Simulation summary

HfO2 (P42/nmc), +1.5% biaxial strain in the (001) plane, other dimensions held | SevenNet-0+D3(BJ) (machine-learned potential) | E(ε) − E(0) 8.926 meV/atom | average in-plane stress (σ_xx + σ_yy)/2 (tensile > 0) 8.495 GPa